Simulation summary

Li$_{4}$CaMgSi$_{2}$ (R3m), neutral Ca antisite on the Li site (next to 3 Li and 3 Si), 32-atom cell, from the pure elements
functional: DFT-PBEsol
E$_{f}$: 0.16 eV

BeCu$_{3}$O$_{4}$ (P3m1)
functional: DFT (r2SCAN)
D(E) averaged from about 0.4 eV below to about 0.4 eV above E$_{F}$: 0.778 states/eV per atom
highest spin magnetic moment among all atomic sites: 0.001 Bohr magnetons